DFT results

crystal  space group  theory  remark  result
(310)-oriented Cs$_3$In$_5$Cl$_{12}$ surface  Im$\bar{3}$m, no. 229  r2SCAN+rVV10  perhaps lowered by a distortion  surface formation energy 0.14 J m-2
(0001)-oriented InHf$_6$N$_4$ surface  R$\bar{3}$m, no. 166  PBEsol  -  surface formation energy 1.71 J m-2
Tl$_2$Mo$_4$O$_{13}$  P6$_3$, no. 173  r2SCANh  -  volume 17.5 Å^3/atom
Li$_2$CaSnGeTe$_4$  Cm, no. 8  r2SCANh  -  volume 28.5 Å^3/atom